We ran r²SCAN+rVV10 on the Mo(100)/La2SiO5(010) interface (remark: this method failed a lab check: work of separation) and found that its work of separation is 1.40 J/m2.

We ran r²SCAN+rVV10 on P-6m2 WC(10-11) on R3m MoS2(0001) (remark: this method failed a lab check: work of separation) and found that its work of separation is 1.57 J/m2.

When I4/mmm BaO2(001) on I-4 ZnGa2S4(100) is calculated with r²SCAN+rVV10, the work of separation is 0.25 J/m2, the shortest interfacial contact distance is 2.94 angstrom and the potential step due to the interface dipole is -0.31 eV.

We ran r²SCAN+rVV10 on the LaPt2(110)/SrCN2(01-12) interface (remark: this method failed a lab check: work of separation) and found that its work of separation is 1.08 J/m2.

When Pd2Ge on InAs(001) is calculated with r2SCAN, the interface energy is 0.75 J/m2.

When GdSi on Si(001), with segregated Ge is calculated with r2SCAN, the interface energy is 0.77 J/m2.

We ran r²SCAN+rVV10 on the LaN(100)/Rb2TeCl6(100) interface and found that its work of separation is 0.25 J/m2, its shortest interfacial contact distance is 3.18 angstrom and its potential step due to the interface dipole is -0.90 eV.

When the LiAlGe(110)/RuIn3(101) interface is calculated with r²SCAN+rVV10, the work of separation is 1.67 J/m2, the shortest interfacial contact distance is 2.43 angstrom and the potential step due to the interface dipole is -0.16 eV.

When the ScAl3N4(010)/monolayer WS2 interface is calculated with r²SCAN+rVV10 (remark: this method missed its lab check), the static dielectric constant ε⊥ of the film perpendicular to its plane is 9.16.

We ran r2SCAN on the crystalline V–amorphous HfO2 interface, with 2 O/nm² at the interface (remark: a learned potential made the glass) and found that its vacuum work function of the electrode cleaved from the insulator is 4.723 eV and its work of adhesion Wad for rigid separation is 3.379 J/m2.

We ran r2SCAN on CoSi on top of InAs(001) and found that its interface energy is 1.60 J/m2.

We ran HSE06 on abrupt SiO2/Si(001) interface containing interstitial nickel (areal density 1.69 × 10¹⁴ cm⁻²) (remark: an idealized interface; this method failed its lab check) and found that its interfacial segregation energy (Si bulk reference) is -0.08 eV and its dopant-induced potential step at the SiO2/Si interface (positive when SiO2 bands rise relative to Si) is -0.01 eV.

We ran r2SCAN on Hf2Pd on top of diamond(001) and found that its interface energy is 2.84 J/m2.

We ran r²SCAN with HSE06 band edges on Ni3B on top of diamond(110) (remark: this method failed its lab check) and found that its Ec − EF at the interface is 4.25 eV and its EF − Ev at the interface is 1.05 eV.

When the In4Te3(010)/AlSb(110) interface is calculated with r²SCAN+rVV10, the work of separation is 0.53 J/m2, the shortest interfacial contact distance is 2.63 angstrom and the potential step due to the interface dipole is -0.15 eV.

When NbIr3 on top of Ge(111) is calculated with r²SCAN with HSE06 band edges (remark: this method failed its lab check), the Ec − EF at the interface is 0.57 eV and the EF − Ev at the interface is 0.08 eV.

We ran r²SCAN+rVV10 on Al(111) on YF3(010) (β-YF3 structure) and found that its vertical distance across the interface is 2.12 angstrom.

We ran r²SCAN+rVV10 with HSE06 band edges on Fm-3m Co(111) on R-3c Ga2O3(0001) (remark: this method failed a lab check: a barrier's change between two metals on one substrate) and found that its Ec − EF at the interface is 1.74 eV and its EF − Ev at the interface is 2.90 eV.

We ran r²SCAN+rVV10 with HSE06 band edges on a CoPt(001)/BaSe3(001) Schottky contact (remark: this method failed a lab check: a barrier's change between two metals on one substrate) and found that its Ec − EF at the interface is 0.40 eV and its EF − Ev at the interface is 1.45 eV.

We ran r²SCAN with HSE06 band edges on ScB2 on top of ZnO(10-10) (remark: this method failed its lab check) and found that its Ec − EF at the interface is -0.47 eV and its EF − Ev at the interface is 2.97 eV.

When GaAs/AlAs0.25P0.5Sb0.25 on GaAs(001) is calculated with HSE06 + SOC, the CBO (second layer − the first layer) is -0.037 eV, the VBO (first layer − the second layer) is 0.293 eV, the computed band gap Eg of the first layer is 1.304 eV and the computed band gap Eg of the second layer is 1.560 eV.

We ran r²SCAN+rVV10 on Fd-3m Ge(110) on F-43m BeTe(110) and found that its VBO (film − the substrate) is 0.92 eV.

When the interface between Ni(111) and HfO2(110) (polar orthorhombic hafnia type) is calculated with r²SCAN+rVV10, the vertical distance across the interface is 1.84 angstrom.

We ran r2SCAN on Ba on AlP(001) and found that its interface energy is -1.10 J/m2.

When the AlxGa1−xSb (x = 0.375)/InxAl1−xSb (x = 0.125) interface on InAs(001) is calculated with HSE06 + SOC, the CBO (second layer − the first layer) is 0.076 eV, the VBO (first layer − the second layer) is 0.175 eV, the computed band gap Eg of the first layer is 1.064 eV and the computed band gap Eg of the second layer is 1.315 eV.

When amorphous La0.6Mg0.4O0.79N0.34 on GaN is calculated with r2SCAN (remark: a learned potential made the glass), the insulator density is 5.034 g/cm³ and the ε_inf (insulator) is 4.520.

When F-43m BeS(100) on F-43m BAs(100), fit 3 is calculated with r²SCAN+rVV10, the work of separation is 2.14 J/m2, the shortest interfacial contact distance is 1.89 angstrom and the interface dipole barrier is 1.39 eV.

When CuAu(101) on ScN(001) (rock salt structure) is calculated with r²SCAN+rVV10 with HSE06 band edges, the Ec − EF at the interface is -0.10 eV.

We ran r²SCAN+rVV10 on the MnAs(10-10)/Ag2F(10-10) interface and found that its work of separation is 1.26 J/m2, its shortest interfacial contact distance is 2.04 angstrom and its Φ(film) − Φ(substrate) is -0.08 eV.

We ran r²SCAN+rVV10 on CuAu(101) on Al2O3(11−20) (corundum structure) (remark: this method failed a lab check: a work of adhesion's change between two substrates) and found that its work of separation is 1.33 J/m2, its W_adh (upper limit 2 × metal surface energy) is 1.33 J/m2 and its angle of contact is 93 degrees.

When Ag3In on top of Ge(111) is calculated with r²SCAN with HSE06 band edges (remark: this method failed its lab check), the Ec − EF at the interface is 0.73 eV and the EF − Ev at the interface is -0.07 eV.

We ran r²SCAN+rVV10 on the CoGe(001)/PtTe(0001) interface and found that its work of separation is 1.86 J/m2, its shortest interfacial contact distance is 2.43 angstrom and its Φ(film) − Φ(substrate) is -0.88 eV.